| crystal | space group | case | theory | best-to-worst-axis S²σ ratio at 900 K from AMSET, at the hole concentration that maximises the best-axis S²σ | figure of merit zT at 900 K and optimal hole doping, using an assumed value of κl | deformation potential E_def of the valence band [eV] | ε∞ used in AMSET | low-frequency dielectric constant used as input to AMSET | effective POP energy [meV] |
|---|---|---|---|---|---|---|---|---|---|
| FeSi4P4 | P1 | temperature: 900, carriers: holes, doping: 19 | r²SCAN | 1.5 | 1.79 | 1.5 | 14.7 | 18.0 | 48 |
| Ag2ZnIn2S5 | C222_1, no. 20 | temperature: 900, carriers: holes, doping: 19 | r²SCAN | 2.7 | 0.40 | 2.3 | 6.4 | 9.5 | 35 |